Calculated properties

Within LC-ωPBE-D3(BJ)/SMD//B3LYP-D4, the aqueous cleavage of the Si-O bond of Si-OH at a corner of the cube Si8O12, whose other corners bear H (a cluster model of SiO2) by H3PO4 (3 additional explicit water molecules, 1 M etchant, associative mechanism) (remark: this method missed its lab check; a structure keeps a stray imaginary mode; the vibrations don't confirm a saddle) is found to have a Gibbs energy barrier at 25 °C (largest rise from the reactants or any minimum reached first) of 72.6 kJ/mol and a log10 of the Eyring rate per bond in s⁻¹ (25 °C, 1 mol/L of etchant) of 0.1.
oxidation of Si(SiH3)2F-H at its Si-H bond by H2O2 with F⁻ ions in aqueous solution (cluster model of Si) (microsolvated by 3 additional waters, 1 M etchant with its components preassociated, oxidation via a stepwise route) was studied in ωB97M-V/C-PCM//B3LYP-D4 (remark: this method missed its lab check; the change with temperature is unreliable), where its log10 of the Eyring rate per bond in s⁻¹ (80 °C, 1 mol/L of preassociated etchant) equals 0.2.
The ligand transfer Cl* + Ga(CH3)3 → CH3* + GaCl(CH3)2, which hands CH3 to a top Cu atom (originally bonded to 3 Cl) on CuCl(110) (1.60 nm² cell) was studied in transition-state theory on r2SCAN+rVV10 (remark: this method missed its lab check on barriers; a higher saddle may lie on the way; a lower path may exist; other bonds change too; the products lie above the transition state; the whole slab distorted, so it may not be the real surface), where its log10 of the rate constant of crossing the barrier in s⁻¹ (from the adsorbed state, 150 °C) equals 1.9, its log10 of the rate constant of crossing the barrier in s⁻¹ (from the adsorbed state, 250 °C) equals 3.8 and its log10 of the rate constant of crossing the barrier in s⁻¹ (from the adsorbed state, 350 °C) equals 5.0.
Within DD-PBE0 on HSE06 geometries, vanadium (V, which isn't a vacancy) on Si's site next to interstitial C in 4H-SiC in P63mc (4H polytype, charge +2, spin 1/2, on the quasi-cubic site of Si, about Cs symmetry, nucleus: V with 5 C at 1.78 to 2.13 Å and 3 Si at 2.47 to 2.56 Å, part of the defect and with the most spin) (remark: transition-metal guests' couplings missed their lab check; the orbital term is left out, and may be large) is found to have an axial ⁵¹V hyperfine coupling b (A∥ = a + 2b) of -36.4 MHz.
Within ωB97M-V/SMD//B3LYP-D4, HfO2 etching by aqueous HF2⁻ plus NH4⁺ (cluster Hf(OH)3-OHf(OH)3, Hf-O bond broken) (3 additional explicit water molecules, 1 M preassociated etchant, incoming ligand binds to the metal first) (remark: this method missed its lab check; includes the metal's uptake of water; the metal may hold too few waters; forms with a further bridge, which can be much lower, were left out) is found to have a Gibbs energy of the first intermediate relative to the separated reactants (with the bond whole and a new group other than water on the metal, 25 °C) of -168.2 kJ/mol, a Gibbs energy of the second transition state relative to the separated reactants (Hf-F forms, 25 °C) of -126.0 kJ/mol, a Gibbs energy of the second intermediate relative to the separated reactants (with the bond whole and a new group other than water on the metal, 25 °C) of -183.1 kJ/mol, a Gibbs energy of the third transition state relative to the separated reactants (Hf-O breaks, 25 °C) of -130.5 kJ/mol and a Gibbs energy of the product complex relative to the separated reactants (25 °C) of -163.7 kJ/mol.
Within r2SCAN molecular dynamics, one impact of a neutral 50 eV Ar atom on β-Si3N4(0001) with 6.0 F and 6.0 NH per nm² (incident along the normal, on a line that passes 0.15 Å from H 0.7 Å above the top and 0.52 Å from N 0.2 Å below the top, slab at 0 K, depths below the host's highest atom, negative above it) (remark: one trajectory, not a mean) is found to have a gain in potential energy (at 24.1 fs) of 17.47 eV, a gain in potential energy (at 31.7 fs) of 21.66 eV, a gain in potential energy (at 76.2 fs) of 31.71 eV, a gain in potential energy (at 139 fs) of 23.61 eV, a gain in potential energy (at 185.4 fs) of 16.87 eV and a gain in potential energy (at 212.6 fs) of 15.13 eV.
Within harmonic transition-state theory on rev-vdW-DF2, the reaction Hf(MeCp)2(NH)* → Hf(MeCp)2* + NH* on Hf/N-terminated HfN(100) (remark: this method missed its lab check on barriers; the barrier may be far too high, as the path may not begin at the reactant's lowest pose) is found to have a log10 of the backward rate constant in s⁻¹ (300 °C, per site at unit coverages) of 8.5.
Within a mean-field microkinetic model on r2SCAN+rVV10//rev-vdW-DF2 (worse than guessing on published processes), thermal ALD of TiSi on Si-terminated TiSi(210) (axes b < c < a) from Ti(N(CH3)2)4, then SiH4, then H2 (doses: 10 Pa for 2 s then 100 Pa for 10 s then 100 Pa for 10 s, with 5 s purges) (remark: this model missed its lab check; growth from the precursor alone may be false; the model has no sink for the precursor's carbon, so any that stays limits growth; saturation is unsure, as dense layers rebuild the surface; no growth of TiSi, with solid Si3N4 favoured; that may be false, as this functional puts deposition too far uphill) is found to have a net Si growth per cycle (100 °C) of 0.00 atoms/nm², a net Ti growth per cycle (100 °C) of 0.00 atoms/nm², a net Si growth per cycle (200 °C) of 0.17 atoms/nm² and a net Ti growth per cycle (200 °C) of 0.084 atoms/nm².
Co/Si-terminated CoSi(100) with one Si atom 3.0 Å below the surface replaced by Rh was studied in r2SCAN+rVV10 on rescaled rev-vdW-DF2 geometries (remark: the same calculation in rev-vdW-DF2 missed its lab check on pure metals; the slab may have a lower magnetic state; the clean slab may be magnetic), where its substitution energy (Rh taken from solid Rh, Si returned to solid Si) equals 2.36 eV.
Within HSE06+D3(BJ), an O dangling bond (backed by one Si) with added H near the interface of amorphous SiO2 on monolayer MoS2 (3.4 Å into the amorphous SiO2 from interface 2) (remark: one site in one model) is found to have a net spin moment (charge state 0) of 0.00 μB.
wet-etch cleavage of the Ge–O bond of Ge(GeH3)(OH)2–OGeH3 (Ge native-oxide cluster model) by OH⁻(aq) (3 additional explicit water molecules, 1 M etchant, associative mechanism) was studied in ωB97M-V/SMD//B3LYP-D4 (remark: this method missed its lab check; the change with temperature is unreliable), where its Gibbs energy barrier at 80 °C (largest rise from the reactants or any minimum reached first) equals 45.2 kJ/mol and its log10 of the Eyring rate per bond in s⁻¹ (80 °C, 1 mol/L of etchant) equals 6.2.
Within r2SCAN+rVV10, the band of the O-H stretch of hydrogen-bonded OH bonded to Si (the higher in wavenumber of 2 such; one mode per cell) at the reacting site after the step O-SiMe3* + ZrCp(NMe2)3 → O-Zr(C5H5)(NMe2)2* + SiMe3(NMe2) (earlier: SiMe3(NMe2) binds at O-H and loses NMe2 as HNMe2) on (101) surface of α-cristobalite SiO2 with 4.9 Q³ silanols/nm² (cell area 1.6 nm²) (remark: the product may have lower forms) is found to have a mean length of the stretching bonds of 0.977 Å, a Cartesian force constant between the bond's two atoms (along the bond) of 43.3 eV/Å² and a hydrogen-bond length from H to O of 2.04 Å.